First-principles data

| crystal | space group | theory | remark | result |
|---|---|---|---|---|
| tetragonal Sn(100) deposited on bcc Cs(110), lattice match 2 | - | r2SCAN+rVV10 | - | W_sep 0.740 J/m²; d_min (film–substrate) 3.54 Å; junction contact potential 1.81 eV |
| Mo0.75W0.25Se2/GeSe vdW heterojunction | - | r2SCAN+rVV10 with HSE06 band edges | this method failed a lab check: barrier for holes | hole barrier from the bottom layer into the top layer 0.515 eV |
| tetragonal Cu2ZnGeSe4(001)/cubic Si(110) heterostructure, lattice match 2 | - | r2SCAN+rVV10 with HSE06 band edges | - | hole barrier from the film into the substrate -0.0454 eV; electron barrier from the substrate into the film -0.366 eV |
| Mn3Co4Ga | I4/mmm | r2SCAN | - | E_form -0.16 eV per atom |